Calculated properties

Q: What does DFT (PBEsol) give for CdMnSe2 (space group R-3m)?
A: The heat of formation is -0.45 eV/atom.

Task: estimate the MACE-MPA-0 (machine-learned potential) result for Cu2InAlSe4 (space group P-3m1, #164).
Answer: heat of formation -0.36 eV/atom

Task: estimate the DFT (PBEsol) result for zinc-blende NbN.
Answer: heat of formation -1.08 eV/atom
Experiment gives NbN (hexagonal) a formation enthalpy of -55.9 kcal/mol, or -1.21 eV/atom (298 K).

Task: estimate the rev-vdW-DF2 result for Pt2InSb (space group Pmn21).
Answer: heat of formation -0.30 eV/atom

Q: What does DFT (PBE) give for Mg2Cd2Se3Te (space group Cm, #8)?
A: The heat of formation is -0.85 eV/atom.

Task: estimate the PET-OMAD-S (machine-learned potential) result for TiReS2Se2 (space group R3m) (remark: doubtful: it includes the strain energy of another functional's geometry).
Answer: heat of formation -0.69 eV/atom

Q: What does PET-OMat-S (machine-learned potential) give for Ag2CuSn (space group P3m1, #156)?
A: The heat of formation is 0.14 eV/atom.

Q: What does PBE+D3(BJ) give for rock-salt LuTe?
A: The heat of formation is -1.14 eV/atom.

Q: What does revPBE give for Ba2TiPbO6 (space group Fm-3m, #225)?
A: The heat of formation is -2.32 eV/atom.

Q: What does RPBE give for AgCuAl2 (space group P-6m2, #187) (remark: doubtful: it includes the strain energy of another functional's geometry)?
A: The heat of formation is -0.05 eV/atom.

Task: estimate the r2SCAN meta-GGA result for YSc2GaN4 (space group R-3m, #166).
Answer: heat of formation -1.59 eV/atom

Task: estimate the DFT (PBEsol) result for Ag2W3O9 (space group P-3m1, #164).
Answer: heat of formation -1.73 eV/atom

Q: What does PET-MAD-S 1.6 (machine-learned potential) give for 24R-SiC (space group R3m, #160)?
A: The heat of formation is -0.34 eV/atom.
Experimentally, SiC (β, cubic, F-43m) has a formation enthalpy of -65.3 kJ/mol (298 K).

Task: estimate the DFT (PBEsol) result for Li5HfNAs2 (space group P4/mmm).
Answer: heat of formation -0.80 eV/atom

Q: What does DFT-LDA give for TiSn3S3Se5 (space group P3m1, #156) (remark: doubtful: it includes the strain energy of another functional's geometry)?
A: The heat of formation is -0.56 eV/atom.

Task: estimate the SevenNet-l3i5 (machine-learned potential) result for Ba2SrTi3O9 (space group P4/mmm, #123).
Answer: heat of formation -3.10 eV/atom

Task: estimate the PET-OMat-S (machine-learned potential) result for LaBi2 (space group Cmce, #64).
Answer: heat of formation -0.70 eV/atom

Q: What does WC give for Hf5P5O2 (space group C2/m, #12) (remark: doubtful: it includes the strain energy of another functional's geometry)?
A: The heat of formation is -1.63 eV/atom.

Task: estimate the RPBE result for Sn4PbS3Te2 (space group R3m, #160) (remark: doubtful: it includes the strain energy of another functional's geometry).
Answer: heat of formation -0.32 eV/atom

Q: What does PET-OMat-S (machine-learned potential) give for Mg3Pb (space group P63/mmc)?
A: The heat of formation is -0.04 eV/atom.

Task: estimate the MACE-MPA-0 (machine-learned potential) result for Zr2Cd (space group I4/mmm, #139).
Answer: heat of formation -0.13 eV/atom

Q: What does DFT (PBEsol) give for GeFe2O4 (space group I-42m, #121) (remark: not the ground state; doubtful: it includes the strain energy of another functional's geometry)?
A: The heat of formation is -1.13 eV/atom.

Q: What does PBE+U give for Rb3Co2F7 (space group Fmm2, #42)?
A: The heat of formation is -2.70 eV/atom.

Q: What does PBE+D4 give for AlB3As4 (space group Imm2, #44) (remark: doubtful: it includes the strain energy of another functional's geometry)?
A: The heat of formation is 0.60 eV/atom.

Task: estimate the DFT (PBE) result for Ba3Ni4P4 (space group Immm, #71).
Answer: heat of formation -0.65 eV/atom

Task: estimate the DFT (PBEsol) result for ordered NiGe0.5Si0.5 (space group Pmm2, #25) (remark: doubtful: it includes the strain energy of another functional's geometry).
Answer: heat of formation -0.31 eV/atom

Task: estimate the DFT (PBE) result for MgHgZn3Se5 (space group R3m, #160).
Answer: heat of formation -0.69 eV/atom

Task: estimate the MACE-MPA-0 (machine-learned potential) result for K2TaNbO6 (space group P4mm, #99).
Answer: heat of formation -2.71 eV/atom

Q: What does SevenNet-l3i5 (machine-learned potential) give for EuGeN2 (space group P3m1, #156) (remark: doubtful: it relaxed to a cell whose proportions differ from the given one's by over 8%)?
A: The heat of formation is -0.32 eV/atom.

Task: estimate the SevenNet-l3i5 (machine-learned potential) result for BaSrCuO3 (space group Imm2, #44).
Answer: heat of formation -2.00 eV/atom

Q: What does MS2 give for YScInN3 (space group C2/m, #12) (remark: doubtful: it includes the strain energy of another functional's geometry)?
A: The heat of formation is -1.21 eV/atom.

Task: estimate the PW91 result for Zn3O2Te (space group Imm2, #44) (remark: doubtful: it includes the strain energy of another functional's geometry).
Answer: heat of formation -0.97 eV/atom